Q: What does DFT-PBEsol give for Pd3Bi5Te (space group P3m1)?
A: The volume is 25.5 Å³/atom.